Ca2ZrTiO6 (P2_1/c, monoclinic) was studied in r2SCAN+SOC, where its valence spin splitting equals 0.00 meV, its valence spin splitting coefficient α equals 0.00 eV Å, its conduction spin splitting equals 0.00 meV and its conduction spin splitting coefficient α equals 0.00 eV Å.

Within r2SCAN+SOC, Na2CeBr6 (P-31c, trigonal) is found to have a valence spin splitting of 0.00 meV, a valence spin splitting coefficient α of 0.00 eV Å, a conduction spin splitting of 0.00 meV and a conduction spin splitting coefficient α of 0.00 eV Å.

Within r2SCAN+SOC, KBBr3 (P2_1/c, monoclinic) is found to have a valence spin splitting of 0.00 meV, a valence spin splitting coefficient α of 0.00 eV Å, a conduction spin splitting of 0.00 meV and a conduction spin splitting coefficient α of 0.00 eV Å.

Within r2SCAN+SOC, C10H9ClN2O4 (Pc, monoclinic) is found to have a valence spin splitting of 0.00 meV and a conduction spin splitting of 0.00 meV.

RbTlHgBr4 (P21/m) was studied in r2SCAN+SOC, where its valence spin splitting equals 0.00 meV, its valence spin splitting coefficient α equals 0.00 eV Å, its conduction spin splitting equals 0.00 meV and its conduction spin splitting coefficient α equals 0.00 eV Å.

Within r2SCAN+SOC, Rb2SeBr4Cl2 (I4/mmm, tetragonal) is found to have a valence spin splitting of 0.00 meV, a valence spin splitting coefficient α of 0.00 eV Å, a conduction spin splitting of 0.00 meV and a conduction spin splitting coefficient α of 0.00 eV Å.

Within r2SCAN+SOC, C15H16N2O4S (P-1, triclinic) is found to have a valence spin splitting of 0.00 meV, a valence spin splitting coefficient α of 0.00 eV Å, a conduction spin splitting of 0.00 meV and a conduction spin splitting coefficient α of 0.00 eV Å.

Within r2SCAN+SOC, CaH2P4O12 (P2_1/c, monoclinic) is found to have a valence spin splitting of 0.00 meV, a valence spin splitting coefficient α of 0.00 eV Å, a conduction spin splitting of 0.00 meV and a conduction spin splitting coefficient α of 0.00 eV Å.